{"formula": "wurtzite AlN", "case": "(Ti_Al–Mg_Al) defect complex, charge 0, atom: Ti with 4 N at 1.87 to 1.94 Å, part of the defect", "xc": "PBEsol ΔSCF on r2SCAN geometries", "remark": "such values missed their lab check, which had only other elements", "core-level Ti 2p binding-energy shift (relative to Ti on Al's site at charge +1) [eV]": -0.62}